First-principles data

Formula; Case; Method; Remark; Shortest bond length Cu-Cu [Å]; Longest bond length Cu-Cu [Å]; Bond length Cu-C (to the adsorbate) [Å]; Bond length Cu-Co (to the adsorbate) [Å]
bare Cu(111) surface; "surface Cu atom (bonded to 9 Cu, and to C and Co of the adsorbate; 0.1 Å above the adsorbate-free surface's top heavy atom; one of 5 alike) beside intact adsorbed dicobalt hexacarbonyl tert-butylacetylene, surface coverage 0.67 nm⁻²"; r2SCAN+rVV10; partly dissociated, with a bond stretched by over 18%; 2.48; 2.59; 2.10; 2.52